Computed values

[r²SCAN] NH4Zn4(NH3)(PO4)3 (P-1, #2): second-order elastic constant C44 = 20.7 GPa, second-order elastic constant C55 = 23.1 GPa, second-order elastic constant C66 = 14.5 GPa, second-order elastic constant C14 = 2.6 GPa, second-order elastic constant C15 = -0.1 GPa, second-order elastic constant C16 = 2.3 GPa
[r²SCAN] YRh2Si (Cmcm): second-order elastic constant C11 = 206 GPa, second-order elastic constant C12 = 119 GPa, second-order elastic constant C13 = 120 GPa, second-order elastic constant C22 = 225 GPa, second-order elastic constant C23 = 140 GPa, second-order elastic constant C33 = 232 GPa
[r²SCAN] KAg2PSeS3 (Cm, #8): second-order elastic constant C11 = 36.1 GPa, second-order elastic constant C12 = 31.0 GPa, second-order elastic constant C13 = 33.1 GPa, second-order elastic constant C22 = 80.1 GPa, second-order elastic constant C23 = 31.7 GPa, second-order elastic constant C33 = 81.7 GPa
[r²SCAN] monoclinic PbSeO4: second-order elastic constant C46 = -6.6 GPa
[r²SCAN] Rb2BaTa2O7 (I4/mmm, #139): second-order elastic constant C11 = 279 GPa, second-order elastic constant C12 = 60.6 GPa, second-order elastic constant C13 = 41.7 GPa, second-order elastic constant C33 = 113 GPa, second-order elastic constant C44 = 24.9 GPa, second-order elastic constant C66 = 88.1 GPa
[r²SCAN] Sm3CuGeS7 (P63): second-order elastic constant C11 = 129 GPa, second-order elastic constant C12 = 41.4 GPa, second-order elastic constant C13 = 53.4 GPa, second-order elastic constant C33 = 89.7 GPa, second-order elastic constant C44 = 39.0 GPa
[r²SCAN] Hf(AsO4)F (C2/m, #12): second-order elastic constant C46 = -2.8 GPa
[r²SCAN] Y6MgSi2S14 (P3, #143): second-order elastic constant C15 = -1.5 GPa
[r²SCAN] ordered Ta0.75Nb0.25Mo2 (Immm, #71): second-order elastic constant C44 = 98.7 GPa, second-order elastic constant C55 = 97.2 GPa, second-order elastic constant C66 = 149 GPa
[r²SCAN] Ti2Nb4Ga3C3 (C2/c): second-order elastic constant C11 = 310 GPa, second-order elastic constant C12 = 123 GPa, second-order elastic constant C13 = 110 GPa, second-order elastic constant C22 = 309 GPa, second-order elastic constant C23 = 112 GPa, second-order elastic constant C33 = 287 GPa
[r²SCAN] WC-type ZrS (P-6m2): second-order elastic constant C11 = 228 GPa, second-order elastic constant C12 = 95.7 GPa, second-order elastic constant C13 = 97.9 GPa, second-order elastic constant C33 = 296 GPa, second-order elastic constant C44 = 133 GPa
[r²SCAN] Y3FeSi3 (C2/m): second-order elastic constant C44 = 79.8 GPa, second-order elastic constant C55 = 55.9 GPa, second-order elastic constant C66 = 74.9 GPa, second-order elastic constant C15 = -8.1 GPa, second-order elastic constant C25 = 0.8 GPa, second-order elastic constant C35 = 1.1 GPa